Computed values

formula  symmetry  case  functional  Si Bader charge q (ground state) [e]  Δq_Bader(Si) relative to the pristine bulk [e]
4H-SiC  P63mc  B on C's site next to Cl on C's site, 4H polytype, charge 0, on the C site with 4 Si at 1.88 to 1.90 Å and the C site with 4 Si at 1.89 Å, atom: Si with 2 C at 1.83 to 1.84 Å, 1 B at 1.85 Å and 1 Cl at 2.30 Å, 1.9 Å from the defect  r²SCAN  2.48  -0.25